Calculated properties

Formula & Symmetry & Case & Functional & Remark & Result \\
\hline
LiCoCrF6 & Cmmm & - & r2SCAN+U & - & net spin moment 0.00 μ_B/atom \\
BiCdO2Br & I4mm & - & r2SCAN+rVV10 & - & mass per unit volume 7.66 g/cm^3; energy above the lowest-energy combination of other phases 46 meV per atom \\
Cu2AuGa & P4/nmm & - & DFT-r2SCAN & - & calculated band-gap energy 0.00 eV \\
KLi2SrAs2 & P-3m1 & no spin & DFT-r2SCAN & - & mean atomic volume 25.5 Å3/atom \\
MgMn2O4 & I41/amd & - & DFT-HSE06 & - & calculated band-gap energy 3.23 eV \\
Ra2YPaO6 & C2/m & - & DFT-r2SCAN & - & calculated lowest direct bandgap 3.90 eV \\
CoSn & P6/mmm & - & DFT-r2SCAN & - & mean atomic volume 16.6 Å3/atom \\
Mn2CrReO6 & R3 & - & r2SCAN+U & the magnetic order is undecided & net spin moment 0.50 μ_B/atom \\
SnVF5 & Ima2 & - & r2SCAN+U & - & mean atomic volume 20.9 Å3/atom \\
Pb4O3Br2 & P42/mcm & - & DFT-PBE & - & mean atomic volume 24.8 Å3/atom \\
Y3Bi4O8Cl5 & P4mm & - & DFT-r2SCAN & - & calculated band-gap energy 1.20 eV \\
Fe3VO6 & C2 & - & r2SCAN+U & - & mass per unit volume 4.79 g/cm^3; energy above the lowest-energy combination of other phases 34 meV per atom \\
Cs3GeF7 & Pm-3m & - & DFT-HSE06 & - & calculated band-gap energy 7.53 eV \\
RbGe2 & P63/mmc & - & DFT-r2SCAN & - & mass per unit volume 4.35 g/cm^3; energy above the lowest-energy combination of other phases 61 meV per atom; cohesive energy of the solid 2.96 eV/atom; DOS at EF 0.38 per eV per atom \\
rhombohedral AgBiSe2 & R-3m & - & DFT-HSE06 & - & calculated lowest direct bandgap 1.38 eV \\
CsRbO & C2/m & - & vdW-DF-cx & - & mean atomic volume 30.9 Å3/atom \\